Relaxed structures from a DFT study of SiH2CH3 adsorbed on Si-terminated tetragonal WSi2(112) precovered with 4.8 CH3 per nm²

They can include metastable forms and reference structures, such as a clean host or a free molecule. Learned potentials proposed many of the starting structures, and made any amorphous part.

A slab (C7H23Si61W24), relaxed in rev-vdW-DF2 with the first 48 atoms held:
115
Lattice="12.8777 0 0 -3.2607 9.6582 0 0 0 25" pbc="T T F"
Si 3.079 3.092 6
Si 9.518 3.092 6
Si -0.154 6.311 6
Si 6.285 6.311 6
Si 3.051 9.531 6
Si 9.49 9.531 6
Si 5.51 2.3 6.67
Si 11.949 2.3 6.67
Si 2.276 5.519 6.67
Si 8.715 5.519 6.67
Si -0.957 8.739 6.67
Si 5.482 8.739 6.67
W 1.479 1.485 7.322
W 7.918 1.485 7.322
W 4.685 4.705 7.322
W 11.124 4.705 7.322
W 1.451 7.924 7.322
W 7.89 7.924 7.322
Si 3.887 0.671 7.973
Si 10.326 0.671 7.973
Si 0.654 3.89 7.973
Si 7.093 3.89 7.973
Si 3.86 7.109 7.973
Si 10.299 7.109 7.973
Si 3.085 3.098 8.643
Si 9.524 3.098 8.643
Si -0.148 6.317 8.643
Si 6.29 6.317 8.643
Si 3.057 9.537 8.643
Si 9.496 9.537 8.643
W 5.493 2.283 9.294
W 11.932 2.283 9.294
W 2.26 5.503 9.294
W 8.699 5.503 9.294
W -0.973 8.722 9.294
W 5.465 8.722 9.294
Si 1.462 1.468 9.946
Si 7.901 1.468 9.946
Si 4.668 4.688 9.946
Si 11.107 4.688 9.946
Si 1.435 7.907 9.946
Si 7.874 7.907 9.946
Si 3.893 0.676 10.616
Si 10.332 0.676 10.616
Si 0.66 3.896 10.616
Si 7.099 3.896 10.616
Si 3.866 7.115 10.616
Si 10.304 7.115 10.616
W 9.491 9.533 11.231
W 3.064 3.1 11.279
W 9.526 3.1 11.264
W -0.142 6.295 11.27
W 6.298 6.317 11.263
W 3.059 9.541 11.254
Si 5.516 2.297 11.884
Si 11.9 2.322 11.866
Si 2.265 5.519 11.899
Si 8.722 5.522 11.906
Si -0.992 8.735 11.912
Si 5.49 8.727 11.89
Si 1.543 1.432 12.652
Si 7.915 7.949 12.705
Si 7.892 1.454 12.774
Si 4.682 4.687 12.784
Si 11.092 4.669 12.845
Si 1.439 7.893 12.784
W 3.923 0.687 13.139
W 7.109 3.901 13.131
W 3.885 7.132 13.117
W 10.319 0.673 13.154
W 10.32 7.135 13.17
W 0.697 3.911 13.279
Si -0.164 6.287 13.846
Si 3.111 3.02 13.875
Si 9.472 3.018 13.89
Si 6.282 6.296 13.853
Si 3.022 9.482 13.855
Si -0.467 1.745 14.154
Si 5.631 2.303 14.516
Si 2.618 5.411 14.511
Si 8.778 5.471 14.532
Si -0.732 8.64 14.522
Si 5.459 8.806 14.522
Si 9.219 9.064 14.53
Si 0.293 3.486 15.764
H -0.653 2.156 15.868
C 5.593 2.288 16.419
H -1.577 5.003 16.372
C 8.642 5.351 16.446
C 2.781 5.581 16.407
C -0.569 8.66 16.423
C 5.282 8.804 16.426
C 8.78 8.877 16.379
H 8.119 8.008 16.499
H 1.386 2.834 16.571
H 3.853 5.747 16.602
H 2.244 6.489 16.727
H 4.269 8.483 16.71
H 0.508 8.6 16.659
H 11.515 0.108 16.757
H 8.725 0.159 16.817
H 4.862 1.566 16.811
H 6.596 2.03 16.798
H 5.342 3.295 16.787
H 8.819 4.314 16.768
H 7.62 5.627 16.753
H -0.945 9.613 16.825
C -0.698 4.615 16.902
H -1.091 7.824 16.912
H 6.006 8.123 16.896
H 2.446 4.727 17.012
H 9.352 6.011 16.962
H 9.677 8.708 16.991
H -0.067 5.47 17.193
H -1.022 4.092 17.814

A slab (C7H23Si61W24), relaxed in rev-vdW-DF2 with the first 48 atoms held:
115
Lattice="12.8777 0 0 -3.2607 9.6582 0 0 0 25" pbc="T T F"
Si 3.079 3.092 6
Si 9.518 3.092 6
Si -0.154 6.311 6
Si 6.285 6.311 6
Si 3.051 9.531 6
Si 9.49 9.531 6
Si 5.51 2.3 6.67
Si 11.949 2.3 6.67
Si 2.276 5.519 6.67
Si 8.715 5.519 6.67
Si -0.957 8.739 6.67
Si 5.482 8.739 6.67
W 1.479 1.485 7.322
W 7.918 1.485 7.322
W 4.685 4.705 7.322
W 11.124 4.705 7.322
W 1.451 7.924 7.322
W 7.89 7.924 7.322
Si 3.887 0.671 7.973
Si 10.326 0.671 7.973
Si 0.654 3.89 7.973
Si 7.093 3.89 7.973
Si 3.86 7.109 7.973
Si 10.299 7.109 7.973
Si 3.085 3.098 8.643
Si 9.524 3.098 8.643
Si -0.148 6.317 8.643
Si 6.29 6.317 8.643
Si 3.057 9.537 8.643
Si 9.496 9.537 8.643
W 5.493 2.283 9.294
W 11.932 2.283 9.294
W 2.26 5.503 9.294
W 8.699 5.503 9.294
W -0.973 8.722 9.294
W 5.465 8.722 9.294
Si 1.462 1.468 9.946
Si 7.901 1.468 9.946
Si 4.668 4.688 9.946
Si 11.107 4.688 9.946
Si 1.435 7.907 9.946
Si 7.874 7.907 9.946
Si 3.893 0.676 10.616
Si 10.332 0.676 10.616
Si 0.66 3.896 10.616
Si 7.099 3.896 10.616
Si 3.866 7.115 10.616
Si 10.304 7.115 10.616
W -0.155 6.31 11.224
W 9.5 9.538 11.25
W 3.084 3.101 11.257
W 9.526 3.103 11.264
W 6.293 6.32 11.255
W 3.058 9.541 11.256
Si 5.507 2.308 11.889
Si 11.944 2.313 11.898
Si 2.251 5.519 11.908
Si 8.729 5.514 11.9
Si -0.952 8.71 11.903
Si 5.48 8.746 11.881
Si 1.457 1.456 12.799
Si 7.888 1.462 12.826
Si 4.645 4.686 12.803
Si 11.159 4.74 12.76
Si 1.402 7.882 12.782
Si 7.867 7.897 12.778
W 3.912 0.683 13.135
W 10.348 0.685 13.129
W 0.679 3.907 13.147
W 7.107 3.916 13.136
W 3.876 7.145 13.133
W 10.323 7.14 13.155
Si 9.457 9.488 13.845
Si 3.035 3.056 13.876
Si 9.5 3.076 13.853
Si 6.232 6.282 13.852
Si 3.008 9.495 13.859
Si -0.365 6.101 14.43
Si 12.064 2.248 14.526
Si 5.534 2.364 14.514
Si 8.658 5.65 14.531
Si 2.151 5.711 14.459
Si -0.853 8.724 14.5
Si 5.549 8.778 14.503
H 11.192 4.969 16.187
C -0.795 5.61 16.236
C 12.043 2.095 16.43
C 5.571 2.292 16.415
C 8.474 5.647 16.434
C 5.594 8.787 16.404
C -0.994 9.071 16.373
H 2.079 0.493 16.485
H 11.656 1.11 16.73
H 6.591 2.038 16.745
H 0.011 5.029 16.708
H 7.464 5.319 16.718
H 4.265 5.461 16.738
Si 2.768 5.608 16.739
H 6.639 8.646 16.727
H 8.517 0.111 16.773
H 4.865 1.546 16.81
H 0.185 2.222 16.826
H 5.317 3.282 16.825
H 8.65 6.662 16.826
H 4.974 7.997 16.848
H 11.407 2.871 16.88
H 9.202 4.971 16.905
H -1.035 6.473 16.872
H -1.811 8.515 16.857
H -0.044 8.843 16.88
H 2.52 8.076 17.064
H 2.214 4.413 17.466
C 2.299 7.183 17.67
H 1.225 7.182 17.9
H 2.853 7.264 18.617

A slab (C7H23Si61W24), relaxed in rev-vdW-DF2 with the first 48 atoms held:
115
Lattice="12.8777 0 0 -3.2607 9.6582 0 0 0 25" pbc="T T F"
Si 3.079 3.092 6
Si 9.518 3.092 6
Si -0.154 6.311 6
Si 6.285 6.311 6
Si 3.051 9.531 6
Si 9.49 9.531 6
Si 5.51 2.3 6.67
Si 11.949 2.3 6.67
Si 2.276 5.519 6.67
Si 8.715 5.519 6.67
Si -0.957 8.739 6.67
Si 5.482 8.739 6.67
W 1.479 1.485 7.322
W 7.918 1.485 7.322
W 4.685 4.705 7.322
W 11.124 4.705 7.322
W 1.451 7.924 7.322
W 7.89 7.924 7.322
Si 3.887 0.671 7.973
Si 10.326 0.671 7.973
Si 0.654 3.89 7.973
Si 7.093 3.89 7.973
Si 3.86 7.109 7.973
Si 10.299 7.109 7.973
Si 3.085 3.098 8.643
Si 9.524 3.098 8.643
Si -0.148 6.317 8.643
Si 6.29 6.317 8.643
Si 3.057 9.537 8.643
Si 9.496 9.537 8.643
W 5.493 2.283 9.294
W 11.932 2.283 9.294
W 2.26 5.503 9.294
W 8.699 5.503 9.294
W -0.973 8.722 9.294
W 5.465 8.722 9.294
Si 1.462 1.468 9.946
Si 7.901 1.468 9.946
Si 4.668 4.688 9.946
Si 11.107 4.688 9.946
Si 1.435 7.907 9.946
Si 7.874 7.907 9.946
Si 3.893 0.676 10.616
Si 10.332 0.676 10.616
Si 0.66 3.896 10.616
Si 7.099 3.896 10.616
Si 3.866 7.115 10.616
Si 10.304 7.115 10.616
W 3.081 3.105 11.289
W 9.523 3.099 11.264
W -0.153 6.307 11.252
W 6.294 6.313 11.261
W 3.055 9.536 11.254
W 9.501 9.536 11.262
Si 5.51 2.292 11.892
Si 11.944 2.3 11.903
Si 8.721 5.515 11.886
Si -0.946 8.748 11.887
Si 5.48 8.738 11.88
Si 2.237 5.516 12.035
Si 4.725 4.69 12.61
Si 7.89 1.446 12.779
Si 1.462 1.453 12.797
Si 11.077 4.68 12.809
Si 1.449 7.893 12.818
Si 7.877 7.908 12.769
W 10.335 0.681 13.12
W 7.115 3.898 13.143
W 10.317 7.128 13.138
W 3.909 0.72 13.156
W 0.613 3.87 13.211
W 3.94 7.133 13.157
Si -0.18 6.294 13.832
Si 6.312 6.274 13.847
Si 9.478 3.04 13.869
Si 3.066 3.12 13.887
Si 3.038 9.452 13.856
Si 9.466 9.47 13.857
Si 5.748 2.176 14.528
Si 11.982 2.209 14.537
Si 8.766 5.556 14.506
Si -0.826 8.708 14.506
Si 5.614 8.743 14.503
Si 3.613 5.37 14.922
Si 1.031 4.324 15.653
H 2.144 5.515 15.719
C 5.793 2.009 16.431
C 11.797 1.977 16.429
C 8.694 5.554 16.411
C -0.878 8.779 16.408
C 5.613 8.781 16.408
H 1.826 3.336 16.49
H 5.585 5.133 16.505
H -1.15 5.271 16.506
H 11.25 1.039 16.6
C 4.493 5.188 16.603
H 2.04 0.124 16.707
H 8.802 0.171 16.741
H 6.551 1.251 16.688
H 4.821 1.667 16.817
H 7.952 4.832 16.785
H 9.676 5.298 16.836
H 8.427 6.563 16.767
H -1.55 8.022 16.839
H 4.781 8.209 16.839
H 6.564 8.373 16.788
H 0.139 8.636 16.808
H -0.108 1.915 16.942
H 11.218 2.8 16.875
H 6.07 2.949 16.924
C -0.145 5.122 16.927
H 4.132 4.306 17.149
H 0.239 6.108 17.231
H 4.248 6.084 17.195
H -0.221 4.495 17.827

A slab (C7H23Si61W24), relaxed in rev-vdW-DF2 with the first 48 atoms held:
115
Lattice="12.8777 0 0 -3.2607 9.6582 0 0 0 25" pbc="T T F"
Si 3.079 3.092 6
Si 9.518 3.092 6
Si -0.154 6.311 6
Si 6.285 6.311 6
Si 3.051 9.531 6
Si 9.49 9.531 6
Si 5.51 2.3 6.67
Si 11.949 2.3 6.67
Si 2.276 5.519 6.67
Si 8.715 5.519 6.67
Si -0.957 8.739 6.67
Si 5.482 8.739 6.67
W 1.479 1.485 7.322
W 7.918 1.485 7.322
W 4.685 4.705 7.322
W 11.124 4.705 7.322
W 1.451 7.924 7.322
W 7.89 7.924 7.322
Si 3.887 0.671 7.973
Si 10.326 0.671 7.973
Si 0.654 3.89 7.973
Si 7.093 3.89 7.973
Si 3.86 7.109 7.973
Si 10.299 7.109 7.973
Si 3.085 3.098 8.643
Si 9.524 3.098 8.643
Si -0.148 6.317 8.643
Si 6.29 6.317 8.643
Si 3.057 9.537 8.643
Si 9.496 9.537 8.643
W 5.493 2.283 9.294
W 11.932 2.283 9.294
W 2.26 5.503 9.294
W 8.699 5.503 9.294
W -0.973 8.722 9.294
W 5.465 8.722 9.294
Si 1.462 1.468 9.946
Si 7.901 1.468 9.946
Si 4.668 4.688 9.946
Si 11.107 4.688 9.946
Si 1.435 7.907 9.946
Si 7.874 7.907 9.946
Si 3.893 0.676 10.616
Si 10.332 0.676 10.616
Si 0.66 3.896 10.616
Si 7.099 3.896 10.616
Si 3.866 7.115 10.616
Si 10.304 7.115 10.616
W -0.159 6.306 11.234
W 3.069 9.551 11.242
W 3.086 3.102 11.251
W 9.526 3.104 11.261
W 6.293 6.321 11.256
W 9.497 9.54 11.25
Si 5.508 2.304 11.883
Si 11.943 2.314 11.895
Si 2.244 5.545 11.891
Si 8.727 5.517 11.897
Si -0.932 8.708 11.889
Si 5.48 8.74 11.879
Si 1.457 1.463 12.771
Si 7.893 1.465 12.793
Si 4.652 4.683 12.781
Si 11.152 4.738 12.793
Si 7.867 7.899 12.785
Si 1.316 7.79 13.032
W 3.907 0.688 13.133
W 10.343 0.687 13.131
W 0.688 3.908 13.146
W 7.106 3.914 13.138
W 3.878 7.136 13.134
W 10.32 7.147 13.147
Si 9.492 3.074 13.849
Si 3 9.478 13.823
Si 9.445 9.512 13.844
Si 3.063 3.039 13.861
Si 6.241 6.282 13.86
Si -0.289 6.18 14.315
Si 5.585 2.316 14.511
Si 12.017 2.303 14.521
Si 2.383 5.47 14.463
Si 8.691 5.631 14.521
Si -0.975 8.839 14.489
Si 5.524 8.79 14.504
C -0.491 5.93 16.215
C 5.626 2.24 16.412
C 11.906 2.17 16.422
C 8.585 5.571 16.425
C 5.521 8.813 16.405
C -1.004 9.115 16.377
H 2.048 0.527 16.541
H -0.282 4.882 16.466
H -1.508 6.187 16.54
H 11.323 1.282 16.708
H 6.639 1.941 16.726
H 7.672 5.05 16.749
Si 2.993 5.432 16.744
H 4.497 5.437 16.722
H 8.608 0.187 16.75
H 4.899 1.519 16.814
H 11.413 3.061 16.841
H 5.423 3.238 16.831
H 9.457 5.041 16.838
H 0.213 6.563 16.777
H 8.581 6.595 16.832
H 4.753 8.153 16.833
H 6.511 8.496 16.77
H -0.016 8.895 16.811
H 0.035 2.096 16.861
H -1.769 8.517 16.892
H 2.6 3.016 17.216
H 2.58 6.715 17.41
C 2.398 3.954 17.756
H 1.319 4.013 17.953
H 2.924 3.911 18.722

A slab (C7H23Si61W24), relaxed in rev-vdW-DF2 with the first 48 atoms held:
115
Lattice="12.8777 0 0 -3.2607 9.6582 0 0 0 25" pbc="T T F"
Si 3.079 3.092 6
Si 9.518 3.092 6
Si -0.154 6.311 6
Si 6.285 6.311 6
Si 3.051 9.531 6
Si 9.49 9.531 6
Si 5.51 2.3 6.67
Si 11.949 2.3 6.67
Si 2.276 5.519 6.67
Si 8.715 5.519 6.67
Si -0.957 8.739 6.67
Si 5.482 8.739 6.67
W 1.479 1.485 7.322
W 7.918 1.485 7.322
W 4.685 4.705 7.322
W 11.124 4.705 7.322
W 1.451 7.924 7.322
W 7.89 7.924 7.322
Si 3.887 0.671 7.973
Si 10.326 0.671 7.973
Si 0.654 3.89 7.973
Si 7.093 3.89 7.973
Si 3.86 7.109 7.973
Si 10.299 7.109 7.973
Si 3.085 3.098 8.643
Si 9.524 3.098 8.643
Si -0.148 6.317 8.643
Si 6.29 6.317 8.643
Si 3.057 9.537 8.643
Si 9.496 9.537 8.643
W 5.493 2.283 9.294
W 11.932 2.283 9.294
W 2.26 5.503 9.294
W 8.699 5.503 9.294
W -0.973 8.722 9.294
W 5.465 8.722 9.294
Si 1.462 1.468 9.946
Si 7.901 1.468 9.946
Si 4.668 4.688 9.946
Si 11.107 4.688 9.946
Si 1.435 7.907 9.946
Si 7.874 7.907 9.946
Si 3.893 0.676 10.616
Si 10.332 0.676 10.616
Si 0.66 3.896 10.616
Si 7.099 3.896 10.616
Si 3.866 7.115 10.616
Si 10.304 7.115 10.616
W 3.069 3.099 11.272
W 9.512 3.101 11.255
W -0.143 6.295 11.267
W 6.3 6.317 11.262
W 3.063 9.539 11.252
W 9.498 9.536 11.262
Si 11.858 2.386 11.846
Si 5.522 2.295 11.883
Si 2.259 5.508 11.905
Si 8.723 5.523 11.902
Si -0.981 8.716 11.919
Si 5.493 8.724 11.89
Si 1.619 1.424 12.584
Si 7.912 7.935 12.722
Si 7.888 1.452 12.766
Si 4.669 4.673 12.8
Si 1.444 7.887 12.777
Si 11.081 4.667 12.876
W 3.945 0.678 13.138
W 7.107 3.9 13.128
W 3.886 7.123 13.114
W 10.316 0.661 13.156
W 10.321 7.127 13.173
W 0.683 3.912 13.276
Si -0.31 1.601 13.94
Si 3.094 3.007 13.885
Si 9.462 2.996 13.889
Si -0.155 6.269 13.856
Si 6.274 6.285 13.852
Si 3.028 9.474 13.856
Si 5.62 2.313 14.514
Si 2.62 5.399 14.518
Si 8.803 5.443 14.523
Si -0.697 8.615 14.529
Si 5.446 8.803 14.515
Si 9.215 8.988 14.582
Si 0.163 3.554 15.896
H 11.172 1.845 16.432
C 5.601 2.279 16.416
C 8.678 5.39 16.43
C 2.901 5.507 16.397
C -0.544 8.631 16.428
C 5.312 8.772 16.421
H 1.274 2.73 16.515
H 10.604 3.518 16.528
H 3.973 5.733 16.522
C 8.975 8.921 16.473
H 0.241 4.887 16.595
C 11.463 2.862 16.722
H 4.289 8.498 16.718
H 0.531 8.552 16.663
H 8.816 0.102 16.841
H 4.865 1.562 16.808
H 6.604 2.005 16.781
H 5.364 3.285 16.798
H 8.278 4.42 16.76
H 7.99 6.178 16.771
H 2.326 6.351 16.809
H 7.919 8.984 16.764
H -0.907 9.589 16.832
H 12.764 0.114 16.928
H 9.657 5.56 16.903
H -1.078 7.801 16.911
H 6 8.029 16.853
H 9.404 7.997 16.882
H 2.649 4.599 16.96
H 11.663 2.874 17.807

A slab (C6H18Si60W24), relaxed in rev-vdW-DF2 with the first 48 atoms held:
108
Lattice="12.8777 0 0 -3.2607 9.6582 0 0 0 25" pbc="T T F"
Si 3.079 3.092 6
Si 9.518 3.092 6
Si -0.154 6.311 6
Si 6.285 6.311 6
Si 3.051 9.531 6
Si 9.49 9.531 6
Si 5.51 2.3 6.67
Si 11.949 2.3 6.67
Si 2.276 5.519 6.67
Si 8.715 5.519 6.67
Si -0.957 8.739 6.67
Si 5.482 8.739 6.67
W 1.479 1.485 7.322
W 7.918 1.485 7.322
W 4.685 4.705 7.322
W 11.124 4.705 7.322
W 1.451 7.924 7.322
W 7.89 7.924 7.322
Si 3.887 0.671 7.973
Si 10.326 0.671 7.973
Si 0.654 3.89 7.973
Si 7.093 3.89 7.973
Si 3.86 7.109 7.973
Si 10.299 7.109 7.973
Si 3.085 3.098 8.643
Si 9.524 3.098 8.643
Si -0.148 6.317 8.643
Si 6.29 6.317 8.643
Si 3.057 9.537 8.643
Si 9.496 9.537 8.643
W 5.493 2.283 9.294
W 11.932 2.283 9.294
W 2.26 5.503 9.294
W 8.699 5.503 9.294
W -0.973 8.722 9.294
W 5.465 8.722 9.294
Si 1.462 1.468 9.946
Si 7.901 1.468 9.946
Si 4.668 4.688 9.946
Si 11.107 4.688 9.946
Si 1.435 7.907 9.946
Si 7.874 7.907 9.946
Si 3.893 0.676 10.616
Si 10.332 0.676 10.616
Si 0.66 3.896 10.616
Si 7.099 3.896 10.616
Si 3.866 7.115 10.616
Si 10.304 7.115 10.616
W 3.086 3.1 11.259
W 9.524 3.1 11.259
W -0.148 6.319 11.259
W 6.291 6.319 11.259
W 3.058 9.539 11.259
W 9.497 9.539 11.259
Si 5.509 2.301 11.888
Si 11.948 2.301 11.888
Si 2.276 5.52 11.888
Si 8.715 5.521 11.888
Si -0.957 8.74 11.888
Si 5.481 8.74 11.888
Si 1.454 1.462 12.794
Si 7.892 1.462 12.793
Si 4.659 4.682 12.794
Si 11.098 4.681 12.794
Si 1.426 7.901 12.794
Si 7.865 7.901 12.793
W 3.906 0.691 13.139
W 10.345 0.691 13.139
W 0.673 3.91 13.139
W 7.111 3.91 13.139
W 3.878 7.129 13.139
W 10.317 7.129 13.139
Si 3.045 3.059 13.871
Si 9.483 3.059 13.871
Si -0.189 6.279 13.871
Si 6.251 6.279 13.871
Si 3.017 9.498 13.871
Si 9.456 9.498 13.871
Si 5.553 2.347 14.509
Si 11.988 2.352 14.509
Si 2.317 5.569 14.508
Si 8.758 5.567 14.509
Si -0.915 8.787 14.509
Si 5.524 8.787 14.509
C 5.542 2.34 16.412
C 11.98 2.342 16.412
C 2.304 5.563 16.412
C 8.748 5.559 16.412
C -0.926 8.779 16.412
C 5.514 8.78 16.412
H 2.08 0.128 16.779
H 8.52 0.129 16.779
H 4.821 1.614 16.816
H 11.258 1.618 16.816
H 0.111 2.091 16.779
H 6.551 2.092 16.781
H 5.286 3.347 16.779
H 11.727 3.349 16.78
H 1.578 4.843 16.816
H 8.027 4.834 16.816
H 3.311 5.309 16.782
H 9.757 5.311 16.78
H 2.055 6.573 16.777
H 8.493 6.566 16.78
H -1.649 8.054 16.815
H 4.791 8.055 16.816
H 0.082 8.53 16.781
H 6.522 8.53 16.781
